| crystal | symmetry | theory | result |
|---|---|---|---|
| Zn13Al16 | I-43m | r2SCAN | imaginary part of the interband dielectric function at 3 eV 6.6; imaginary part of the interband dielectric function at 5 eV 1.2 |
| Bi5O2S5 | C2/m | r2SCAN | average Bi Bader charge 1.44 e; average O Bader charge -1.22 e; average S Bader charge -0.95 e |
| Mg14HfBi | P-6m2 | r2SCAN | computed energy gap 0.00 eV |
| ZrTa2B4 | Immm | r2SCAN | mean imaginary part of the interband dielectric function from 800 to 2500 nm 36 |